DFT results

We ran vdW-DF-C09 on WTe2 (Pmn21) and found that its D(E) averaged from about 0.4 eV below to about 0.4 eV above EF is 0.272 states/eV per atom.
When orthorhombic perovskite BaO3Ti is calculated with DFT (PBE), the computed direct band gap is 2.540 eV. As measured, BaO3Ti (P4mm) has a smallest direct gap of 3.05 eV (298 K, optical absorption).
When GeSi7 (R3m) is calculated with hybrid DFT (HSE06), the computed direct band gap is 2.069 eV.
We ran HSE06@PBE on LuNbO4 (P2/c) (-0.75% biaxial strain in the (001) plane) and found that its computed direct band gap is 5.683 eV.